Calculated properties

formula  space group  system  theory  volume per atom [A^3/atom]
PdCoO2 delafossite  -  ε_[0001] = -1%, uniaxial  PBEsol+U  10
rhombohedral zirconium diselenide  R-3m  -  SCAN+rVV10  26